Hf5TiN5 (C2/m, monoclinic) was studied in PBEsol (remark: without LO-TO splitting), where its highest zone-center phonon frequency equals 580 cm-1. Within DD-r²SCANH, Cl substituting for Te in Mo2Se3Te (P-6m2) (1 in 6) (remark: doubtful) is found to have a net spin moment of the cell of 1 μB. Within HSE06, K2MgSnTe4 (I-42m) is found to have a calculated widest gap near the Fermi level of 1.811 eV and a calculated gap between filled and empty levels of 1.811 eV. a (100)-oriented NiCu3 surface (I4/mmm, tetragonal) (3.6 Å film) was studied in WC, where its density of states within about 0.2 eV of the Fermi level equals 0.764 states/eV per atom. a (100)-oriented Ga5NPAs3 surface (Imm2, orthorhombic) (7.6 Å film) was studied in HISS, where its calculated smallest direct gap equals 1.239 eV. Within OFR2, Pt7Cu (Fm-3m, cubic) is found to have a density of states within about 0.4 eV of the Fermi level of 1.205 states/eV per atom. Within HSE06, ordered Mo1.5W0.5Ru5Cu (Imm2, orthorhombic) is found to have a formation energy of 0.0 eV/atom. Ti6N2O (P-31m) was studied in PBEsol, where its formation energy equals -1.6 eV/atom. A neutral Nb monovacancy (V(Nb)) in Ca4HfNb3N8 (R-3m, rhombohedral) (32-atom cell, from the pure elements) was studied in r²SCAN+SOC (remark: doubtful: it includes the strain energy of another functional's geometry), where its formation energy equals 5.9 eV. Within PBEsol, O on the N site (O(N)) in CrNbCN (P4/mmm, tetragonal) (1 in 8) is found to have a substitution energy of -1.8 eV. Within r2SCAN, a (11-20)-oriented BaMgPdAl surface (R3m, rhombohedral) (4.5 Å film) is found to have a mean distance to the nearest neighbour of 2.715 Å, a distance between the film's outermost nuclei of 2.442 Å and a shortest distance between two atoms of 2.405 Å. a (10-10)-oriented Ti3MoAl2 surface (P-3m1, trigonal) (7.7 Å film) was studied in EAM (force field), where its surface energy equals 1.3 J/m2.